Substitutional P on the Te site in alpha-TeO2 was studied in r2SCAN, where its distance from the P atom to its nearest neighbour, O (charge +1) equals 1.51 Å, its displacement of the P atom from the lattice site (charge +1) equals 0.53 Å, its distance from the P atom to its nearest neighbour, O (charge 0) equals 1.48 Å, its displacement of the P atom from the lattice site (charge 0) equals 0.58 Å, its distance from the P atom to its nearest neighbour, O (charge -1) equals 1.46 Å and its displacement of the P atom from the lattice site (charge -1) equals 0.64 Å.
Within r2SCAN + T-matrix and Boltzmann transport, substitutional Sc on the Ga site in GaN (electrically neutral, 1x10^20 defects/cc) (remark: this method missed its lab check) is found to have a mean phonon-defect scattering rate from the mass change alone (1 THz) of 0.0056 ns⁻¹, a mean phonon-defect scattering rate from the mass change alone (1.5 THz) of 0.029 ns⁻¹, a mean phonon-defect scattering rate from the mass change alone (2 THz) of 0.092 ns⁻¹, a mean phonon-defect scattering rate from the mass change alone (3 THz) of 0.51 ns⁻¹, a mean phonon-defect scattering rate from the mass change alone (4 THz) of 2.2 ns⁻¹ and a mean phonon-defect scattering rate from the mass change alone (6 THz) of 18 ns⁻¹.
a free-standing (111) film of 5 cation layers cut from monoclinic (P21/c) Hf0.5Zr0.5O2 (Hf and Zr in alternate planes, with 1 × (O added as a peroxide) on each face per 49 Å² cell) was studied in one-shot HSE06 on r2SCAN+rVV10 orbitals and geometries (remark: not checked against measurements), where its surface energy (mean of both faces, relative to the crystal and free O2 at 0 K) equals 1.45 J/m², its energy relative to the bulk monoclinic (P21/c) phase and free O2 at 0 K equals 442.6 meV per cation, its energy change from the bare film (per O added as a peroxide, taking up O2, negative if favorable) equals 0.470 eV and its change in ionisation energy from the bare film (from the bulk band edge, mean of both faces) equals 0.24 eV.
Within LAK + Landauer transport, Mg at the symmetric Σ9 (221)[1-10] tilt GB in Cu (fcc) (substitutional (Cu replaced), solute loading 5.21 atoms per nm²) (remark: the same calculation in r2SCAN missed its lab check on pure metals' clean boundaries; the solute changed the boundary's structure; may not be converged) is found to have a specific resistance added to the clean boundary's of -0.078 fΩ m², a specific resistance of 0.177 fΩ m², a mean electron reflection probability of 16.8 % and a Landauer conductance per area of 0.9473 ×10¹⁵ S/m².
Within r2SCAN ΔSCF on r2SCAN+rVV10 geometries, an O atom (bonded to Si and 2 Ni of the surface) of reacted O3 (split into O (on Si) and 2 × O (on Ni and Si)) on clean NiSi(010) (Pnma setting, b the shortest axis) (at a coverage of 0.89/nm²) (remark: its lab check passed, but had no case like this; the thin slab distorts; the surface is metastable, as it has a lower form; other products may be lower) is found to have a core-level O 1s binding energy (from the Fermi level, calibrated to one measured line) of 530.29 eV.
An N atom (bonded to 2 C and Ta; one of 3 alike) of intact adsorbed Ta(NMe2)5 on bare a-InGaZnO4 (at a coverage of 0.86/nm²) was studied in HSE06 ΔSCF on r2SCAN+rVV10 geometries (remark: its lab check passed, but had no case like this; one small patch, and a learned potential made the glass; partly dissociated, with a bond stretched by over 18%; at best metastable, as a reacted form is lower; a bond of the surface opens), where its core-level N 1s binding energy (from the vacuum level of the adsorbate-free surface, calibrated to one measured line) equals 403.54 eV.
the gas-phase ligand exchange RuCl4 + SiH3N(CH3)2 → Ru(N(CH3)2)Cl3 + SiH3Cl was studied in PW6B95-D3(BJ)//ωB97X-D3(BJ) (remark: not checked against measurements; a ground state's spin is unsure), where its reaction enthalpy at 298 K equals -79.6 kJ/mol.
Within RPBE ΔSCF on r2SCAN+rVV10 geometries, a surface Ir atom (bonded to H and 9 Ir; level with the adsorbate-free surface's top heavy atom) beside reacted HCHO (split into CHO (on Ir) and H (on Ir)) on bare (111)-oriented iridium surface (at a coverage of 0.98/nm²) (remark: other products may be lower) is found to have a core-level Ir 4f7/2 binding energy (from the Fermi level, calibrated to one measured line) of 60.54 eV and a core-level Ir 4f7/2 binding-energy shift (relative to the substrate's own line) of -0.27 eV.
polar Pca2₁ ZrO2 containing Ca on 9.38% of cation sites together with compensating O-site vacancies on 4.69% of O sites (zero external stress, random alloy modelled by one Zr29Ca3O61 SQS) was studied in LDA (remark: not checked against measurements; the polar phase is strongly distorted; uncertain, as one strain is very soft), where its Hill bulk modulus equals 206 GPa and its Hill shear modulus equals 85 GPa.
the decomposition CH3CH2CH2* → CH3CHCH2* + H* over Si-terminated PtSi(011), indexed with b < a < c was studied in r2SCAN+rVV10//rev-vdW-DF2 (remark: the same calculation in rev-vdW-DF2 missed its lab check), where its activation barrier from the adsorbed reactant equals 1.31 eV.
L21 Ru2NbAl (single-crystalline, (110) top surface, I ∥ [1-10], specularity parameter p = 0 at all surfaces) was studied in r2SCAN + a Boltzmann size-effect model (remark: not checked against measurements; its bulk resistivity comes from a calculation that missed its lab check; it has a gap in HSE06, so may be no metal), where its square-wire resistivity at 295 K (5 nm wide) equals 524 μΩ cm, its square-wire resistivity at 295 K (10 nm wide) equals 289 μΩ cm and its square-wire resistivity at 295 K (20 nm wide) equals 170 μΩ cm.
A free-standing wire, 1.56 nm across and running along [100], of Au (space group #225) (45 atoms per period) was studied in RPBE on rescaled r2SCAN geometries, where its density of states at the Fermi level equals 0.258 states/(eV atom).
The reaction SiCl2* → SiCl* + Cl* (decomposition of an adsorbed fragment; the group's Cl moves to a surface Ge atom that is two bonds from its site) bridging the two atoms of one dimer (Ge and Ge) on otherwise bare Si(001)-2×1 with a single-atomic-layer Ge termination (2.36 nm² surface cell) was studied in r2SCAN+rVV10, where its zero-point correction to the activation barrier equals -0.02 eV and its zero-point correction to the reaction energy equals -0.01 eV.
Within r2SCAN ΔSCF on r2SCAN+rVV10 geometries, a C atom (in C3H9Si; bonded to 3 H and Si; one of 3 alike) of reacted SiHMe3 (split into C3H9Si (on N) and H (on Si)) on amorphous Si3N4 with 4.3 NH2 and 4.3 NH per nm² (coverage 0.86 per nm²) (remark: its lab check passed, but had no case like this; one small patch, and a learned potential made the glass; the surface is metastable, as it has a lower form; other products may be lower) is found to have a core-level C 1s binding energy (from the vacuum level of the adsorbate-free surface, calibrated to one measured line) of 288.61 eV.
The reaction O-H* + MoO2Cl2 → O-MoO2Cl* + HCl at a full inhibitor layer of (diethylamino)trimethylsilane (bound by SiMe3(NEt2) + H* → SiC3H9* + C4H11N; 2.8 per nm²), less one molecule per cell, on amorphous SiO2 with 4.1 OH per 100 Å² of surface (1.45 nm² periodic slab, gas held at 10 Pa) was studied in transition-state theory on ωB97M-V//r2SCAN+rVV10 (remark: not checked against measurements; one patch of a glass that a learned potential made; the slab has a lower form; with estimated vibrations), where its log10 of the net rate per site in s⁻¹, ignoring competing reactions (250 °C) equals -3.0, its log10 of the net rate per site in s⁻¹, ignoring competing reactions (400 °C) equals -2.4 and its log10 of the net rate per site in s⁻¹, ignoring competing reactions (550 °C) equals -2.0.
O/Ge(100)-(2×1) (atomic adsorption, each dimer precovered with one SH and one H, all SH on one side of the row) (surface coverage 0.78 /nm²) was studied in ωB97M-V//r2SCAN+rVV10 (remark: not checked against measurements; a bond of the surface opens), where its adsorption energy (negative if bound) equals -5.42 eV and its adsorption energy (against half a free O2 molecule) equals -2.74 eV.